Relaxed structures from a DFT study of these cases:
- bis(cyclopentadienyl)dimethylhafnium adsorbed on a full inhibitor layer of acetylacetone (enol) (bound by Hacac → C5H7O2* + ½ H2; 2.5 per nm²) on bare Ru(0001)
- the reaction [C5H7O2]* + HfCp2Me2 → Me* + [C5H7O2]Hf(C5H5)2Me* (HfCp2Me2 = bis(cyclopentadienyl)dimethylhafnium) at a full inhibitor layer of acetylacetone (enol) (bound by Hacac → C5H7O2* + ½ H2; 2.5 per nm²) on bare Ru(0001)
- the reaction HfCp2Me2 → C12H15Hf* + H* (by C-H scission; HfCp2Me2 = bis(cyclopentadienyl)dimethylhafnium) at a full inhibitor layer of acetylacetone (enol) (bound by Hacac → C5H7O2* + ½ H2; 2.5 per nm²) on bare Ru(0001)
- bis(cyclopentadienyl)dimethylhafnium adsorbed on a full inhibitor layer of acetylacetone (enol) (bound by Hacac → C5H7O2* + ½ H2; 2.5 per nm²), less one molecule per cell, on bare Ru(0001)
- the reaction HfCp2Me2 → C12H15Hf* + H* (by C-H scission; HfCp2Me2 = bis(cyclopentadienyl)dimethylhafnium) at a full inhibitor layer of acetylacetone (enol) (bound by Hacac → C5H7O2* + ½ H2; 2.5 per nm²), less one molecule per cell, on bare Ru(0001)
- the reaction [C5H7O2]* + HfCp2Me2 → Me* + [C5H7O2]Hf(C5H5)2Me* (HfCp2Me2 = bis(cyclopentadienyl)dimethylhafnium) at a full inhibitor layer of acetylacetone (enol) (bound by Hacac → C5H7O2* + ½ H2; 2.5 per nm²), less one molecule per cell, on bare Ru(0001)

They can include metastable forms and reference structures, such as a clean host or a free molecule. Learned potentials proposed many of the starting structures, and made any amorphous part.

A slab (C32H44HfO8Ru100), relaxed in r2SCAN+rVV10 with the first 50 atoms held:
185
Lattice="13.485 0 0 -6.7425 11.6784 0 0 0 30" pbc="T T F"
Ru 0 1.557 6
Ru 2.697 1.557 6
Ru 5.394 1.557 6
Ru 8.091 1.557 6
Ru 10.788 1.557 6
Ru -1.349 3.893 6
Ru 1.348 3.893 6
Ru 4.045 3.893 6
Ru 6.742 3.893 6
Ru 9.439 3.893 6
Ru -2.697 6.229 6
Ru 0 6.229 6
Ru 2.697 6.229 6
Ru 5.394 6.229 6
Ru 8.091 6.229 6
Ru -4.046 8.564 6
Ru -1.349 8.564 6
Ru 1.348 8.564 6
Ru 4.045 8.564 6
Ru 6.742 8.564 6
Ru -5.394 10.9 6
Ru -2.697 10.9 6
Ru 0 10.9 6
Ru 2.697 10.9 6
Ru 5.394 10.9 6
Ru 1.348 0.779 8.126
Ru 4.045 0.779 8.126
Ru 6.742 0.779 8.126
Ru 9.439 0.779 8.126
Ru 12.136 0.779 8.126
Ru 0 3.114 8.126
Ru 2.697 3.114 8.126
Ru 5.394 3.114 8.126
Ru 8.091 3.114 8.126
Ru 10.788 3.114 8.126
Ru -1.349 5.45 8.126
Ru 1.348 5.45 8.126
Ru 4.045 5.45 8.126
Ru 6.742 5.45 8.126
Ru 9.439 5.45 8.126
Ru -2.697 7.786 8.126
Ru 0 7.786 8.126
Ru 2.697 7.786 8.126
Ru 5.394 7.786 8.126
Ru 8.091 7.786 8.126
Ru -4.046 10.121 8.126
Ru -1.349 10.121 8.126
Ru 1.348 10.121 8.126
Ru 4.045 10.121 8.126
Ru 6.742 10.121 8.126
Ru 5.394 1.558 10.245
Ru -1.344 3.895 10.249
Ru 1.355 3.895 10.239
Ru 4.042 3.894 10.238
Ru 2.711 6.224 10.242
Ru 5.398 6.227 10.239
Ru -1.353 8.567 10.248
Ru 1.352 8.572 10.245
Ru -2.704 10.905 10.249
Ru 0.012 10.913 10.238
Ru 2.714 10.906 10.225
Ru 2.69 1.546 10.252
Ru 0 1.552 10.254
Ru 8.102 1.552 10.261
Ru 10.786 1.554 10.254
Ru 6.749 3.898 10.257
Ru 9.44 3.899 10.257
Ru -2.709 6.23 10.253
Ru 0.009 6.221 10.255
Ru 8.09 6.24 10.259
Ru -4.053 8.552 10.258
Ru 4.042 8.557 10.274
Ru 6.743 8.567 10.282
Ru -5.405 10.903 10.258
Ru 5.384 10.903 10.255
Ru 1.332 0.794 12.335
Ru 4.029 0.824 12.314
Ru 6.704 0.776 12.294
Ru 12.144 0.769 12.285
Ru -0.01 3.109 12.27
Ru 2.697 3.117 12.26
Ru 5.402 3.114 12.257
Ru 8.089 3.113 12.32
Ru 10.841 3.107 12.279
Ru -1.33 5.435 12.271
Ru 6.749 5.429 12.279
Ru -2.654 7.78 12.302
Ru -0.015 7.793 12.252
Ru 2.671 7.806 12.304
Ru 5.374 7.771 12.33
Ru -4.035 10.118 12.284
Ru -1.348 10.127 12.255
Ru 1.316 10.099 12.312
Ru 4.067 10.131 12.288
Ru 6.681 10.144 12.305
Ru 4.098 5.373 12.443
Ru 9.477 5.426 12.354
Ru 1.307 5.456 12.354
Ru 8.059 7.824 12.435
Ru 9.501 0.808 12.463
O 6.801 0.619 14.397
C 4.8 5.809 14.44
C 2.307 6.229 14.438
O 2.553 7.543 14.405
O -2.783 7.732 14.43
C 8.162 8.996 14.438
O -4.162 9.786 14.435
C 1.096 11.463 14.44
O 1.473 0.994 14.467
C 3.853 1.051 14.479
C 9.406 1.751 14.459
O 8.292 2.635 14.509
C 3.452 5.343 14.522
C 9.785 5.537 14.526
C 0.976 5.739 14.515
C -3.87 6.952 14.475
O 5.039 7.212 14.533
H -3.411 9.091 14.528
C 0.887 10.056 14.455
H 6.675 10.604 14.51
H -2.779 11.638 14.534
C 9.163 0.35 14.569
H 7.503 2.002 14.578
H 11.066 3.176 14.598
H 6.857 5.081 14.589
H 4.101 7.595 14.601
C 8.322 7.59 14.585
H -0.122 9.745 14.728
H -2.702 5.244 14.849
H 0.218 6.474 14.773
H 3.274 4.35 14.921
H 0.819 4.758 14.949
H 1.667 9.437 14.883
C 2.571 1.431 15.005
H 4.686 1.527 14.989
H 8.992 4.953 14.984
H 7.506 7.036 15.028
H 3.193 11.398 14.995
C 10.607 2.332 15.136
H 5.617 3.958 15.127
C 5.886 5.017 15.106
C 7.021 9.722 15.082
H 11.376 1.57 15.242
H 0.366 1.794 15.285
H 6.182 9.054 15.25
H -1.9 9.701 15.87
O 0.114 2.43 16.025
H 7.379 10.134 16.033
C 2.463 2.296 16.139
H 10.326 2.705 16.128
H 6.037 5.374 16.133
H -1.26 7.328 16.298
C 1.26 2.767 16.6
H 1.365 7.819 16.627
H 3.368 2.584 16.655
H 6.098 0.193 16.792
C -2.034 10.144 16.844
C -0.704 7.252 17.223
H 1.602 10.479 17.211
C -1.375 11.293 17.334
H 0.583 4.6 17.429
C 0.675 7.507 17.397
C 1.111 3.697 17.746
H -3.552 8.808 17.78
C -2.904 9.668 17.857
H 2.075 3.976 18.163
C 1.334 10.431 18.272
H 0.502 3.231 18.524
C -1.246 6.905 18.487
H 1.251 11.465 18.626
H -2.276 6.652 18.688
Hf -0.568 9.305 18.655
C -1.82 11.516 18.654
C 0.986 7.31 18.763
H 2.177 9.965 18.794
C -2.769 10.518 18.977
H 1.953 7.458 19.218
H 5.274 0.611 19.319
C -0.196 6.929 19.435
H -3.274 10.41 19.924
H -0.288 6.721 20.488
C -0.566 9.524 20.886
H -0.633 10.579 21.173
H 0.367 9.126 21.3
H -1.384 9.005 21.397

A slab (C32H44HfO8Ru100), relaxed in r2SCAN+rVV10 with the first 50 atoms held:
185
Lattice="13.485 0 0 -6.7425 11.6784 0 0 0 30" pbc="T T F"
Ru 0 1.557 6
Ru 2.697 1.557 6
Ru 5.394 1.557 6
Ru 8.091 1.557 6
Ru 10.788 1.557 6
Ru -1.349 3.893 6
Ru 1.348 3.893 6
Ru 4.045 3.893 6
Ru 6.742 3.893 6
Ru 9.439 3.893 6
Ru -2.697 6.229 6
Ru 0 6.229 6
Ru 2.697 6.229 6
Ru 5.394 6.229 6
Ru 8.091 6.229 6
Ru -4.046 8.564 6
Ru -1.349 8.564 6
Ru 1.348 8.564 6
Ru 4.045 8.564 6
Ru 6.742 8.564 6
Ru -5.394 10.9 6
Ru -2.697 10.9 6
Ru 0 10.9 6
Ru 2.697 10.9 6
Ru 5.394 10.9 6
Ru 1.348 0.779 8.126
Ru 4.045 0.779 8.126
Ru 6.742 0.779 8.126
Ru 9.439 0.779 8.126
Ru 12.136 0.779 8.126
Ru 0 3.114 8.126
Ru 2.697 3.114 8.126
Ru 5.394 3.114 8.126
Ru 8.091 3.114 8.126
Ru 10.788 3.114 8.126
Ru -1.349 5.45 8.126
Ru 1.348 5.45 8.126
Ru 4.045 5.45 8.126
Ru 6.742 5.45 8.126
Ru 9.439 5.45 8.126
Ru -2.697 7.786 8.126
Ru 0 7.786 8.126
Ru 2.697 7.786 8.126
Ru 5.394 7.786 8.126
Ru 8.091 7.786 8.126
Ru -4.046 10.121 8.126
Ru -1.349 10.121 8.126
Ru 1.348 10.121 8.126
Ru 4.045 10.121 8.126
Ru 6.742 10.121 8.126
Ru 2.683 1.556 10.238
Ru 5.399 1.56 10.24
Ru 1.357 3.894 10.244
Ru 2.709 6.22 10.246
Ru 5.398 6.227 10.239
Ru -1.347 8.566 10.25
Ru 1.351 8.572 10.246
Ru -2.699 10.888 10.242
Ru 0.012 10.91 10.237
Ru 2.714 10.907 10.228
Ru 0.001 1.553 10.25
Ru 8.102 1.552 10.26
Ru 10.786 1.551 10.255
Ru -1.342 3.893 10.253
Ru 4.033 3.897 10.252
Ru 6.749 3.896 10.257
Ru 9.442 3.898 10.258
Ru -2.707 6.228 10.251
Ru 0.011 6.218 10.259
Ru 8.093 6.24 10.261
Ru -4.051 8.554 10.256
Ru 4.042 8.557 10.269
Ru 6.743 8.565 10.277
Ru -5.402 10.902 10.259
Ru 5.382 10.902 10.251
Ru 1.311 0.78 12.328
Ru 4.04 0.787 12.276
Ru 6.708 0.778 12.287
Ru 12.143 0.769 12.282
Ru 2.73 3.043 12.333
Ru -0.007 3.105 12.274
Ru 5.411 3.119 12.251
Ru 8.089 3.117 12.317
Ru 10.846 3.105 12.283
Ru -1.327 5.434 12.273
Ru 6.75 5.43 12.279
Ru -2.653 7.781 12.299
Ru -0.008 7.781 12.255
Ru 2.671 7.808 12.3
Ru 5.373 7.777 12.32
Ru -4.027 10.119 12.29
Ru -1.349 10.129 12.258
Ru 1.311 10.104 12.314
Ru 4.064 10.133 12.285
Ru 6.682 10.139 12.304
Ru 4.096 5.389 12.444
Ru 9.477 5.428 12.351
Ru 1.312 5.455 12.358
Ru 8.063 7.817 12.415
Ru 9.495 0.81 12.469
H 3.995 0.864 14.141
C 3.564 1.944 14.172
O 6.78 0.661 14.392
C 4.837 5.879 14.439
O 2.568 7.587 14.404
O -2.796 7.739 14.412
C 8.176 9.023 14.442
H 6.66 10.61 14.448
C 1.073 11.501 14.443
O 1.437 0.945 14.455
C 9.384 1.784 14.454
O 8.268 2.663 14.499
C 3.498 5.405 14.53
C 9.767 5.55 14.522
C 1.021 5.752 14.538
C 2.341 6.272 14.452
C -3.885 6.966 14.463
O 5.053 7.283 14.508
H -3.399 9.104 14.544
O -4.149 9.804 14.454
C 0.851 10.094 14.455
C 9.142 0.383 14.577
H 7.478 2.026 14.572
H 11.028 3.225 14.56
H 6.9 5.145 14.553
C 8.313 7.615 14.57
H 4.107 7.653 14.583
H 4.311 2.516 14.727
H -0.173 9.812 14.7
H -2.717 5.263 14.84
H 0.251 6.465 14.822
C 2.31 1.814 14.878
H 3.331 4.414 14.922
H 1.605 9.454 14.901
H 0.911 4.765 14.977
H 8.977 4.969 14.989
H 7.493 7.075 15.018
C 7.011 9.74 15.042
H 3.173 11.433 15.006
C 10.582 2.384 15.116
C 5.944 5.115 15.103
H 11.36 1.636 15.237
H 5.681 4.061 15.196
H 6.181 9.06 15.201
H 0.293 1.104 15.537
H -1.926 10.776 15.544
H -0.937 8.211 15.757
H 7.326 10.169 16.001
C 2.027 2.543 16.071
H 10.297 2.777 16.1
H 6.132 5.525 16.104
O -0.069 1.515 16.382
H 2.778 3.206 16.477
C -2.07 11.093 16.566
C 0.86 2.384 16.766
C -0.872 7.968 16.805
H -4.278 11.091 16.772
H -2.585 6.573 17.047
H -4.509 8.403 17.146
C -3.312 11.286 17.21
H 0.014 11.446 17.269
C -1.74 7.083 17.483
H 0.892 9.126 17.52
C -1.045 11.46 17.475
C 0.083 8.446 17.738
H -0.361 3.775 17.793
C 0.512 3.146 17.99
C -4.229 8.604 18.188
H 1.334 3.782 18.309
Hf -2.137 9.397 18.399
C 3.683 0.073 18.517
H -4.966 9.31 18.586
C 5.083 0.185 18.681
H -4.343 7.658 18.73
H 0.24 2.461 18.796
C -1.335 7.027 18.834
C -0.207 7.864 18.991
H 2.94 0.271 19.275
H 5.591 0.496 19.581
H -1.827 6.477 19.623
H 0.319 8.049 19.915
C -2.135 9.556 20.638
H -2.925 10.231 20.984
H -2.306 8.578 21.099
H -1.195 9.937 21.052

A slab (C20H28O8Ru100), relaxed in r2SCAN+rVV10 with the first 50 atoms held:
156
Lattice="13.485 0 0 -6.7425 11.6784 0 0 0 27.5" pbc="T T F"
Ru 0 1.557 6
Ru 2.697 1.557 6
Ru 5.394 1.557 6
Ru 8.091 1.557 6
Ru 10.788 1.557 6
Ru -1.349 3.893 6
Ru 1.348 3.893 6
Ru 4.045 3.893 6
Ru 6.742 3.893 6
Ru 9.439 3.893 6
Ru -2.697 6.229 6
Ru 0 6.229 6
Ru 2.697 6.229 6
Ru 5.394 6.229 6
Ru 8.091 6.229 6
Ru -4.046 8.564 6
Ru -1.349 8.564 6
Ru 1.348 8.564 6
Ru 4.045 8.564 6
Ru 6.742 8.564 6
Ru -5.394 10.9 6
Ru -2.697 10.9 6
Ru 0 10.9 6
Ru 2.697 10.9 6
Ru 5.394 10.9 6
Ru 1.348 0.779 8.126
Ru 4.045 0.779 8.126
Ru 6.742 0.779 8.126
Ru 9.439 0.779 8.126
Ru 12.136 0.779 8.126
Ru 0 3.114 8.126
Ru 2.697 3.114 8.126
Ru 5.394 3.114 8.126
Ru 8.091 3.114 8.126
Ru 10.788 3.114 8.126
Ru -1.349 5.45 8.126
Ru 1.348 5.45 8.126
Ru 4.045 5.45 8.126
Ru 6.742 5.45 8.126
Ru 9.439 5.45 8.126
Ru -2.697 7.786 8.126
Ru 0 7.786 8.126
Ru 2.697 7.786 8.126
Ru 5.394 7.786 8.126
Ru 8.091 7.786 8.126
Ru -4.046 10.121 8.126
Ru -1.349 10.121 8.126
Ru 1.348 10.121 8.126
Ru 4.045 10.121 8.126
Ru 6.742 10.121 8.126
Ru 0 1.554 10.249
Ru 2.682 1.556 10.237
Ru 5.398 1.561 10.238
Ru 1.358 3.895 10.246
Ru -2.707 6.227 10.25
Ru 2.709 6.219 10.248
Ru 5.398 6.226 10.239
Ru -1.349 8.566 10.249
Ru 1.352 8.573 10.246
Ru -2.7 10.889 10.242
Ru 0.014 10.91 10.237
Ru 2.713 10.904 10.225
Ru 10.785 1.55 10.255
Ru 8.102 1.551 10.26
Ru -1.343 3.891 10.253
Ru 4.032 3.899 10.252
Ru 6.75 3.897 10.257
Ru 9.441 3.897 10.258
Ru 0.012 6.216 10.259
Ru 8.094 6.241 10.262
Ru -4.051 8.553 10.258
Ru 4.043 8.558 10.269
Ru 6.746 8.564 10.278
Ru -5.401 10.9 10.259
Ru 5.382 10.901 10.252
Ru 5.413 3.123 12.249
Ru 1.31 0.78 12.324
Ru 4.036 0.792 12.273
Ru 6.7 0.781 12.284
Ru 12.141 0.77 12.282
Ru 2.728 3.045 12.333
Ru -0.009 3.104 12.275
Ru 8.089 3.113 12.319
Ru 10.845 3.102 12.281
Ru -1.327 5.431 12.272
Ru 6.751 5.431 12.28
Ru -2.649 7.777 12.298
Ru -0.007 7.78 12.252
Ru 2.676 7.814 12.3
Ru 5.379 7.778 12.321
Ru -4.024 10.118 12.291
Ru -1.348 10.13 12.256
Ru 1.301 10.104 12.318
Ru 4.065 10.135 12.286
Ru 6.681 10.139 12.304
Ru 9.48 5.425 12.351
Ru 1.311 5.46 12.364
Ru 8.074 7.82 12.418
Ru 9.486 0.809 12.47
Ru 4.097 5.391 12.451
H 4.004 0.849 14.139
C 3.567 1.928 14.175
O 6.722 0.658 14.391
O 1.431 0.943 14.446
C 4.837 5.886 14.435
O 2.584 7.613 14.404
O -2.745 7.729 14.418
C 0.732 10.072 14.448
H 6.685 10.589 14.439
C 0.992 11.472 14.446
C 9.346 1.728 14.462
O 8.249 2.633 14.502
C 3.492 5.421 14.533
C 9.794 5.545 14.518
C 1.015 5.801 14.542
C 2.343 6.301 14.454
C -3.838 6.965 14.467
O 5.065 7.29 14.509
C 8.23 9.028 14.459
H -3.343 9.108 14.541
O -4.095 9.806 14.461
C 9.074 0.329 14.568
H 7.447 2.011 14.568
H 10.996 3.147 14.59
H 6.899 5.158 14.56
C 8.362 7.62 14.576
H 4.12 7.667 14.581
H 4.31 2.508 14.724
H -0.304 9.81 14.685
H -2.695 5.239 14.834
H 0.254 6.532 14.81
C 2.312 1.799 14.876
H 3.316 4.434 14.931
H 1.468 9.412 14.897
H 0.886 4.819 14.989
H 8.996 4.975 14.986
H 7.538 7.079 15.018
H 3.091 11.361 14.996
C 10.548 2.302 15.137
C 5.939 5.118 15.102
C 7.067 9.75 15.057
H 11.319 1.545 15.241
H 5.68 4.062 15.179
H 6.25 9.062 15.253
H 0.278 1.118 15.501
H 7.399 10.227 15.985
C 2.028 2.521 16.077
H 10.269 2.679 16.129
H 6.117 5.517 16.109
O -0.091 1.528 16.345
H 2.777 3.182 16.488
C 0.85 2.369 16.754
H -0.394 3.717 17.806
C 0.498 3.112 17.99
H 1.31 3.762 18.309
H 0.251 2.413 18.792

A slab (C32H44HfO8Ru100), relaxed in r2SCAN+rVV10 with the first 50 atoms held:
185
Lattice="13.485 0 0 -6.7425 11.6784 0 0 0 30" pbc="T T F"
Ru 0 1.557 6
Ru 2.697 1.557 6
Ru 5.394 1.557 6
Ru 8.091 1.557 6
Ru 10.788 1.557 6
Ru -1.349 3.893 6
Ru 1.348 3.893 6
Ru 4.045 3.893 6
Ru 6.742 3.893 6
Ru 9.439 3.893 6
Ru -2.697 6.229 6
Ru 0 6.229 6
Ru 2.697 6.229 6
Ru 5.394 6.229 6
Ru 8.091 6.229 6
Ru -4.046 8.564 6
Ru -1.349 8.564 6
Ru 1.348 8.564 6
Ru 4.045 8.564 6
Ru 6.742 8.564 6
Ru -5.394 10.9 6
Ru -2.697 10.9 6
Ru 0 10.9 6
Ru 2.697 10.9 6
Ru 5.394 10.9 6
Ru 1.348 0.779 8.126
Ru 4.045 0.779 8.126
Ru 6.742 0.779 8.126
Ru 9.439 0.779 8.126
Ru 12.136 0.779 8.126
Ru 0 3.114 8.126
Ru 2.697 3.114 8.126
Ru 5.394 3.114 8.126
Ru 8.091 3.114 8.126
Ru 10.788 3.114 8.126
Ru -1.349 5.45 8.126
Ru 1.348 5.45 8.126
Ru 4.045 5.45 8.126
Ru 6.742 5.45 8.126
Ru 9.439 5.45 8.126
Ru -2.697 7.786 8.126
Ru 0 7.786 8.126
Ru 2.697 7.786 8.126
Ru 5.394 7.786 8.126
Ru 8.091 7.786 8.126
Ru -4.046 10.121 8.126
Ru -1.349 10.121 8.126
Ru 1.348 10.121 8.126
Ru 4.045 10.121 8.126
Ru 6.742 10.121 8.126
Ru 2.706 1.561 10.247
Ru 5.394 1.57 10.231
Ru -2.709 6.22 10.246
Ru 2.707 6.226 10.244
Ru 5.403 6.229 10.236
Ru -1.352 8.566 10.246
Ru 1.349 8.576 10.245
Ru 0.009 10.914 10.24
Ru 2.712 10.902 10.224
Ru 0.001 1.549 10.258
Ru 8.097 1.55 10.261
Ru 10.786 1.546 10.256
Ru -1.342 3.886 10.256
Ru 1.354 3.896 10.25
Ru 4.039 3.894 10.269
Ru 6.743 3.892 10.257
Ru 9.437 3.893 10.256
Ru 0.006 6.221 10.254
Ru 8.091 6.232 10.256
Ru -4.052 8.547 10.253
Ru 4.044 8.562 10.264
Ru 6.751 8.567 10.271
Ru -5.4 10.895 10.251
Ru -2.702 10.911 10.26
Ru 5.384 10.905 10.256
Ru 1.355 0.766 12.309
Ru 3.99 0.802 12.331
Ru 6.676 0.78 12.291
Ru 12.155 0.762 12.298
Ru -0.021 3.101 12.28
Ru 2.648 3.122 12.331
Ru 5.392 3.103 12.27
Ru 8.074 3.102 12.315
Ru 10.832 3.096 12.28
Ru -1.331 5.425 12.268
Ru 6.745 5.422 12.282
Ru 9.484 5.41 12.349
Ru 1.307 5.485 12.342
Ru -2.647 7.756 12.284
Ru -0.012 7.785 12.251
Ru 2.681 7.827 12.294
Ru 5.394 7.791 12.307
Ru -4.026 10.084 12.28
Ru -1.346 10.127 12.26
Ru 1.298 10.107 12.316
Ru 4.074 10.136 12.285
Ru 6.686 10.144 12.3
Ru 4.092 5.411 12.409
Ru 8.069 7.814 12.431
Ru 9.479 0.797 12.454
H 1.816 0.468 14.207
C 2.935 0.698 14.213
O 6.731 0.642 14.406
C 9.351 1.715 14.441
H 6.959 5.121 14.441
C 4.909 5.943 14.401
C 2.425 6.364 14.443
O -2.722 7.648 14.402
O 2.664 7.675 14.41
O -4.083 9.666 14.432
C 0.735 10.056 14.442
C 1.003 11.456 14.442
O 8.254 2.618 14.505
H 10.964 3.176 14.527
C 3.573 5.489 14.505
C 9.851 5.458 14.518
C 1.09 5.872 14.506
C -3.808 6.866 14.459
O 5.135 7.337 14.476
C 8.231 8.903 14.46
H -3.327 8.956 14.51
C 9.087 0.315 14.555
H 7.452 1.997 14.575
O 2.265 2.925 14.557
C 8.382 7.5 14.572
H 4.187 7.715 14.566
H 6.813 10.55 14.597
H -0.3 9.803 14.691
C 3.103 1.977 14.829
H 3.411 4.484 14.84
H -2.629 5.173 14.827
H 0.339 6.606 14.8
H -3.33 11.567 14.752
H 0.937 4.886 14.928
H 1.47 9.388 14.881
H 9.065 4.87 14.983
C 6.011 5.133 15.015
H 7.577 6.947 15.027
H 3.112 11.344 14.966
H 11.37 1.565 15.092
C 10.57 2.302 15.07
H 5.696 4.094 15.109
C 7.125 9.64 15.138
H 6.259 9.003 15.285
H 0.126 1.424 15.7
H 4.936 1.465 15.873
C 4.095 2.148 15.866
H 6.257 5.532 16.008
H 10.347 2.652 16.086
H -0.727 3.553 16.131
H 7.496 9.99 16.108
H 2.294 3.686 16.257
C 0.085 0.908 16.649
H 11.457 0.214 16.786
C 3.939 3.012 16.902
O 2.863 3.804 17.049
C 12.447 0.265 17.21
C -0.593 3.859 17.172
H 0.227 4.581 17.199
H 2.171 1.122 17.409
H -1.492 4.426 17.459
C 1.166 0.752 17.552
H 5.767 2.507 17.885
C 4.904 3.156 18.02
H 5.24 4.194 18.083
H 10.253 1.727 18.214
C 6.086 11.383 18.452
Hf -0.478 2.221 18.713
C -6.034 11.672 18.656
H 4.421 2.925 18.973
C 10.796 2.063 19.103
H 5.438 10.845 19.127
H 1.629 4.545 19.18
H 10.377 3.03 19.402
H -5.446 11.385 19.515
C 1.028 3.923 19.824
H 10.551 1.352 19.902
H -0.851 5.09 20.046
H 2.326 2.142 20.119
C 1.392 2.649 20.306
C -0.28 4.204 20.28
C 0.306 2.14 21.066
C -0.72 3.112 21.058
H -1.681 3.019 21.536
H 0.273 1.186 21.569

A slab (C32H44HfO8Ru100), relaxed in r2SCAN+rVV10 with the first 50 atoms held:
185
Lattice="13.485 0 0 -6.7425 11.6784 0 0 0 30" pbc="T T F"
Ru 0 1.557 6
Ru 2.697 1.557 6
Ru 5.394 1.557 6
Ru 8.091 1.557 6
Ru 10.788 1.557 6
Ru -1.349 3.893 6
Ru 1.348 3.893 6
Ru 4.045 3.893 6
Ru 6.742 3.893 6
Ru 9.439 3.893 6
Ru -2.697 6.229 6
Ru 0 6.229 6
Ru 2.697 6.229 6
Ru 5.394 6.229 6
Ru 8.091 6.229 6
Ru -4.046 8.564 6
Ru -1.349 8.564 6
Ru 1.348 8.564 6
Ru 4.045 8.564 6
Ru 6.742 8.564 6
Ru -5.394 10.9 6
Ru -2.697 10.9 6
Ru 0 10.9 6
Ru 2.697 10.9 6
Ru 5.394 10.9 6
Ru 1.348 0.779 8.126
Ru 4.045 0.779 8.126
Ru 6.742 0.779 8.126
Ru 9.439 0.779 8.126
Ru 12.136 0.779 8.126
Ru 0 3.114 8.126
Ru 2.697 3.114 8.126
Ru 5.394 3.114 8.126
Ru 8.091 3.114 8.126
Ru 10.788 3.114 8.126
Ru -1.349 5.45 8.126
Ru 1.348 5.45 8.126
Ru 4.045 5.45 8.126
Ru 6.742 5.45 8.126
Ru 9.439 5.45 8.126
Ru -2.697 7.786 8.126
Ru 0 7.786 8.126
Ru 2.697 7.786 8.126
Ru 5.394 7.786 8.126
Ru 8.091 7.786 8.126
Ru -4.046 10.121 8.126
Ru -1.349 10.121 8.126
Ru 1.348 10.121 8.126
Ru 4.045 10.121 8.126
Ru 6.742 10.121 8.126
Ru 2.68 1.545 10.231
Ru 5.389 1.554 10.235
Ru 1.336 3.902 10.241
Ru 4.051 3.892 10.218
Ru 2.693 6.235 10.249
Ru 5.404 6.235 10.228
Ru 8.095 6.239 10.248
Ru 1.36 8.572 10.24
Ru -2.705 10.894 10.243
Ru 0.01 10.908 10.232
Ru 2.711 10.897 10.22
Ru 0.01 1.549 10.281
Ru 8.099 1.552 10.254
Ru 10.79 1.555 10.255
Ru -1.347 3.9 10.272
Ru 6.754 3.899 10.257
Ru 9.451 3.904 10.263
Ru -2.701 6.229 10.253
Ru -0.008 6.226 10.273
Ru -4.045 8.559 10.258
Ru -1.352 8.554 10.259
Ru 4.048 8.565 10.256
Ru 6.74 8.573 10.261
Ru -5.394 10.908 10.271
Ru 5.376 10.915 10.261
Ru 2.736 3.115 12.245
Ru 4.018 0.82 12.3
Ru 6.689 0.787 12.268
Ru 12.132 0.767 12.292
Ru 0.011 3.106 12.328
Ru 5.403 3.125 12.256
Ru 8.094 3.114 12.315
Ru 10.806 3.107 12.286
Ru 6.745 5.432 12.274
Ru 1.376 5.452 12.301
Ru 4.075 5.462 12.277
Ru 5.373 7.725 12.322
Ru -2.68 7.785 12.343
Ru 0.009 7.811 12.27
Ru 2.707 7.821 12.329
Ru -4.03 10.118 12.302
Ru -1.35 10.137 12.269
Ru 1.285 10.103 12.311
Ru 4.055 10.134 12.283
Ru 6.684 10.145 12.304
Ru 1.354 0.778 12.375
Ru 9.48 0.807 12.448
Ru 9.453 5.422 12.354
Ru 8.036 7.805 12.385
Ru -1.264 5.392 12.453
H -1.195 6.946 13.308
C 3.757 2.178 14.028
H 3.004 3.045 14.106
H 3.995 5.495 14.089
C -0.134 4.819 14.16
C 4.781 6.366 14.178
O 6.665 0.695 14.365
C 9.301 1.658 14.441
C 8.035 9.02 14.387
C 0.527 10.081 14.37
H 6.703 10.75 14.391
C 0.895 11.464 14.4
C 8.993 0.267 14.524
O 1.858 0.834 14.515
H 4.686 2.53 14.505
O 8.245 2.609 14.49
C 9.525 5.521 14.545
H 1.105 6.69 14.505
C 9.399 6.94 14.484
C 8.123 7.607 14.539
O -3.001 7.712 14.478
O 3.048 7.962 14.504
O -4.276 9.766 14.451
H 7.42 2.026 14.558
C 1.012 5.617 14.613
H -3.545 9.026 14.575
H -0.544 9.939 14.573
C 3.126 1.071 14.73
H 5.624 5.916 14.708
H 10.849 3.116 14.779
H 5.948 9.179 14.825
H -0.634 2.72 14.851
C 0.044 3.556 14.859
H 8.666 4.975 14.927
H 10.484 5.18 14.918
H 7.275 7.073 14.945
H 1.139 9.359 14.896
C 6.853 9.771 14.9
C 4.125 7.38 14.954
H 2.989 11.292 14.967
H 11.288 1.43 15.159
C 10.482 2.166 15.185
H -0.903 7.841 15.344
C 1.826 4.846 15.5
C 1.229 3.588 15.644
H 2.96 9.182 15.602
C 3.817 0.434 15.814
H 4.891 0.549 15.86
H 7.026 10.03 15.949
H 1.531 0.077 15.972
H 2.72 5.193 16.004
H 10.192 2.352 16.222
H 1.597 2.773 16.247
C 4.625 7.724 16.253
C -0.77 7.617 16.39
O 3.233 9.605 16.466
H 5.428 7.131 16.669
H 1.407 7.956 16.751
O -4.913 11.381 16.845
C -3.578 11.469 16.818
Hf -0.149 5.286 16.882
H -2.815 6.982 16.977
C 4.186 8.809 16.953
H 10.63 4.253 17.148
C 0.44 7.663 17.127
C -1.788 7.16 17.255
H -1.643 2.979 17.397
C -1.862 4.039 17.549
H -1.834 10.979 17.946
H -3.106 9.749 17.96
C -2.91 10.825 17.975
H 5.226 10.217 18.147
C 4.727 9.25 18.261
H 1.185 3.393 18.449
C 0.16 7.244 18.449
C -1.212 6.929 18.525
H -1.912 4.207 18.631
C 1.102 4.481 18.556
H 2.124 4.879 18.56
H 5.439 8.53 18.658
H -3.313 11.215 18.913
H 3.913 9.394 18.975
H 0.877 7.154 19.249
H -1.725 6.541 19.391
H 0.674 4.682 19.542
